TiMo3S7Te in P3m1, substitutional Ta impurity at the Mo site (site 3 of 3), 1 in 9; DFT-HSE06 (remark: doubtful: the cells may be in different spin or electronic states, so their differences needn't come from the stated change); total spin magnetic moment of the cell 1.891 μB; largest local spin magnetic moment μ_spin 0.482 μB